| Crystal | Space group | System | Method | Remark | Result | experimental value |
|---|---|---|---|---|---|---|
| ordered Rb0.5Li0.5HBrCl | C2, monoclinic | uniaxial strain ∥ [010]: -1.2% | LDA | - | electron effective mass 0.38 mₑ | - |
| Pb6S2SeTe3 | C2/m | - | GW (G₀W₀@HSE06) | - | computed min. direct gap 1.081 eV | - |
| Sn2CoMn3V2 | R3m, rhombohedral | - | MACE-MPA-0 (machine-learned potential) | - | elastic constant C44 46.48 GPa; Poisson's ratio from the Hill-averaged bulk and shear moduli 0.318; longitudinal wave velocity of the polycrystalline aggregate 4.861 km s⁻¹; polycrystalline transverse sound velocity 2.511 km s⁻¹; ΘD (elastic) 348.4 K | - |
| PbAlNb6 | Pm-3, cubic | - | PET-MAD-S 1.6 (machine-learned potential) | - | isotropic shear modulus μ (Hill approximation) 61.78 GPa; Young's modulus (Voigt–Reuss–Hill average) 160.9 GPa; elastic constant C11 227.6 GPa; elastic constant C12 89.29 GPa; elastic constant C44 57.30 GPa; Poisson's ratio from the Hill-averaged bulk and shear moduli 0.302 | - |
| In4Au5Ni | C2/m, monoclinic | - | HSE | - | computed Eg 0.00 eV | - |
| HfAg2SeO6 | Fm-3m, cubic | - | mBJ | doubtful | hole eff. mass (directional harmonic avg.) 2.552 mₑ | - |
| NiCrSi | Pnma, orthorhombic | up-up-down-down spin configuration | HSE | - | computed Eg 0.00 eV | - |
| ordered Ge2.5Si2.5C | Cm, monoclinic | uniaxial strain ∥ [010]: +2.4% | BLYP | - | computed Eg 0.00 eV | - |
| TaMg2N3 | C2/m, monoclinic | - | SevenNet-0 (machine-learned potential) | - | isotropic shear modulus μ (Hill approximation) 81.00 GPa; Young's modulus (Voigt–Reuss–Hill average) 211.2 GPa; Poisson's ratio from the Hill-averaged bulk and shear moduli 0.304; longitudinal wave velocity of the polycrystalline aggregate 6.402 km s⁻¹; polycrystalline transverse sound velocity 3.400 km s⁻¹; ΘD (elastic) 512.9 K | - |
| tin monoxide | Cmce, orthorhombic | external pressure of 4 GPa | HSE06+D3 | - | computed Eg 1.66 eV | SnO (P4/nmm) at ambient pressure: band gap 0.7 eV (indirect, optical absorption) |
| dinickel silicide | Pnma, orthorhombic | +2% [010] uniaxial strain, lateral dimensions fixed | HSE | - | density of states within about 0.4 eV of the Fermi energy 0.270 states/eV per atom | - |
| ordered Mg0.5Zn0.5Se0.875Te0.125 | P3m1, trigonal | - | PET-OMat-S (machine-learned potential) | - | enthalpy of formation -0.91 eV atom⁻¹ | - |